Q: What does GGA-PBE give for GaAlIn₂P₃As (Cm)?
A: The Voigt–Reuss–Hill shear modulus is 36.80 GPa, the isotropic Young's modulus in the Voigt–Reuss–Hill (VRH) scheme is 92.96 GPa, the mixing enthalpy with respect to Cmm2 In₂Ga₂P₃As and Cmm2 In₂Al₂P₃As is 0.933 meV/atom, the Poisson's ratio (Voigt–Reuss–Hill average) is 0.263, the calculated Vickers hardness (empirical relation) is 5.557 GPa and the aggregate compressional wave velocity V_P is 5.195 km/s.

Task: estimate the EAM (force field) result for FeCoNi₂ intermetallic (Pmmm).
Answer: Voigt–Reuss–Hill shear modulus 64.45 GPa, isotropic Young's modulus in the Voigt–Reuss–Hill (VRH) scheme 170.8 GPa, Poisson's ratio (Voigt–Reuss–Hill average) 0.325, aggregate compressional wave velocity V_P 5.353 km/s, v_t (polycrystal) 2.726 km/s and elastic Debye temperature θ_D 407.6 K

Task: estimate the PET-OMat-S+D3(BJ) (machine-learned potential) result for Hf₂Se₃S (Cm).
Answer: Voigt–Reuss–Hill shear modulus 27.06 GPa and isotropic Young's modulus in the Voigt–Reuss–Hill (VRH) scheme 65.59 GPa

Task: estimate the PET-OMAD-S+D3(BJ) (machine-learned potential) result for MoSeTe (P6₃mc).
Answer: Voigt–Reuss–Hill shear modulus 48.65 GPa, isotropic Young's modulus in the Voigt–Reuss–Hill (VRH) scheme 122.0 GPa, elastic tensor component C11 176.0 GPa, elastic tensor component C12 47.57 GPa, elastic tensor component C13 40.80 GPa and elastic tensor component C33 138.6 GPa

Q: What does SevenNet-l3i5 (machine-learned potential) give for AlGaNAs (Pmc2₁) (remark: doubtful: it relaxed to a cell whose proportions differ from the given one's by over 8%)?
A: The Voigt–Reuss–Hill shear modulus is 31.71 GPa, the isotropic Young's modulus in the Voigt–Reuss–Hill (VRH) scheme is 84.59 GPa, the Poisson's ratio (Voigt–Reuss–Hill average) is 0.334 and the calculated Vickers hardness (empirical relation) is 4.788 GPa.

Q: What does SevenNet-0 (machine-learned potential) give for Ag3Cu3Sn2 (Pm)?
A: The Voigt–Reuss–Hill shear modulus is 12.49 GPa, the isotropic Young's modulus in the Voigt–Reuss–Hill (VRH) scheme is 35.72 GPa and the Poisson's ratio (Voigt–Reuss–Hill average) is 0.430.

Q: What does r²SCAN+rVV10 give for barium zirconium lead oxide (Ba₂ZrPbO₆) (I4/m)?
A: The Voigt–Reuss–Hill shear modulus is 71.12 GPa, the isotropic Young's modulus in the Voigt–Reuss–Hill (VRH) scheme is 183.6 GPa, the mixing enthalpy with respect to I4/mcm BaPbO₃ and I4/mcm BaZrO₃ is -9.890 meV/atom, the Poisson's ratio (Voigt–Reuss–Hill average) is 0.290, the aggregate compressional wave velocity V_P is 5.723 km/s and the v_t (polycrystal) is 3.111 km/s.

Q: What does PET-OMAD-S (machine-learned potential) give for Zn₈Se₃STe₄ (I-4m2)?
A: The Voigt–Reuss–Hill shear modulus is 25.83 GPa, the isotropic Young's modulus in the Voigt–Reuss–Hill (VRH) scheme is 67.18 GPa, the highest zone-center phonon frequency of the computed cell is 262.2 cm-1, the mixing enthalpy with respect to P-4m2 Zn₂SeTe and P-4m2 Zn₂STe is 1.455 meV/atom, the Poisson's ratio (Voigt–Reuss–Hill average) is 0.300 and the aggregate compressional wave velocity V_P is 4.066 km/s.

Task: estimate the GGA-PBE result for copper aluminum telluride (CuAlTe₂) (P3m1) (remark: doubtful).
Answer: Voigt–Reuss–Hill shear modulus 16.67 GPa, isotropic Young's modulus in the Voigt–Reuss–Hill (VRH) scheme 44.37 GPa, elastic tensor component C11 62.78 GPa, elastic tensor component C12 36.18 GPa, elastic tensor component C13 24.87 GPa and elastic tensor component C33 99.29 GPa

Task: estimate the GGA-PBEsol result for ilmenite-type TaLiO₃.
Answer: Voigt–Reuss–Hill shear modulus 43.48 GPa, isotropic Young's modulus in the Voigt–Reuss–Hill (VRH) scheme 112.0 GPa, elastic tensor component C11 232.4 GPa, elastic tensor component C12 111.2 GPa, elastic tensor component C13 18.56 GPa and elastic tensor component C33 117.0 GPa
In the lab, TaLiO3 (R3c) shows a Young's modulus of 200 GPa (approximate value). In the lab, TaLiO3 (trigonal, R3c) shows a shear modulus of 92.02 GPa (298 K, Hill average of single-crystal elastic constants).

Q: What does PBE+D3(BJ) give for BiSbSeTe₂ (R3m)?
A: The Voigt–Reuss–Hill shear modulus is 24.56 GPa, the isotropic Young's modulus in the Voigt–Reuss–Hill (VRH) scheme is 60.90 GPa, the elastic tensor component C11 is 82.84 GPa, the elastic tensor component C12 is 20.03 GPa, the elastic tensor component C13 is 26.38 GPa and the elastic tensor component C33 is 48.28 GPa.

Q: What does SevenNet-l3i5 (machine-learned potential) give for ZnHfO3 (R3c)?
A: The Voigt–Reuss–Hill shear modulus is 72.47 GPa, the isotropic Young's modulus in the Voigt–Reuss–Hill (VRH) scheme is 186.6 GPa, the elastic tensor component C11 is 267.4 GPa, the elastic tensor component C12 is 111.5 GPa, the elastic tensor component C13 is 92.69 GPa and the elastic tensor component C33 is 205.0 GPa.

Q: What does SevenNet-l3i5 (machine-learned potential) give for Ga5N2PSb2 (Cm)?
A: The Voigt–Reuss–Hill shear modulus is 12.50 GPa, the isotropic Young's modulus in the Voigt–Reuss–Hill (VRH) scheme is 34.92 GPa and the highest zone-center phonon frequency of the computed cell is 331.3 cm-1.

Task: estimate the PET-OMAD-S (machine-learned potential) result for Zn₂TeSe (Cm).
Answer: Voigt–Reuss–Hill shear modulus 25.14 GPa, isotropic Young's modulus in the Voigt–Reuss–Hill (VRH) scheme 65.41 GPa and highest zone-center phonon frequency of the computed cell 211.5 cm-1

Task: estimate the GGA-PBEsol result for KCsAs₂F₁₂ (P-1).
Answer: Voigt–Reuss–Hill shear modulus 4.58 GPa and isotropic Young's modulus in the Voigt–Reuss–Hill (VRH) scheme 11.84 GPa

Q: What does GGA-PBE give for cubic CsPbF3 (Pm-3m)?
A: The Voigt–Reuss–Hill shear modulus is 15.69 GPa, the isotropic Young's modulus in the Voigt–Reuss–Hill (VRH) scheme is 41.51 GPa, the elastic tensor component C11 is 79.00 GPa, the elastic tensor component C12 is 18.95 GPa, the elastic tensor component C44 is 9.85 GPa and the Poisson's ratio (Voigt–Reuss–Hill average) is 0.322.